mullite-type YMn2O5 (100) by r²SCAN+rVV10 → IP 5.14 eV
rhombohedral Hf2CoAl3 (R-3m) by r2SCAN → bulk elastic modulus 135 GPa